compound  space group  method  result
Ni6Ge2H  Fm-3m  DFT-r2SCAN  average QTAIM charge of Ni -0.02 e; average QTAIM charge of Ge 0.18 e; average QTAIM charge of H -0.25 e
Fe10O11  P-1  r2SCAN+U  electron DOS effective mass 21 m₀; effective density of states in the conduction band at 300 K 2.3e+21 per cm³; ΔE to next CB (same spin) 0.13 eV; hole density-of-states effective mass 27 m₀; VB effective density of states at 300 K 3.5e+21 per cm³; splitting between the top valence band and the next same-spin band 0.01 eV
SrMgPdSn2  I-4m2  DFT-r2SCAN  ρ × λ (worst axis) 19.4 ×10⁻¹⁶ Ω m²
Ba2Cu3MgF14  P-1  DFT-r2SCAN  me* 23.00 m₀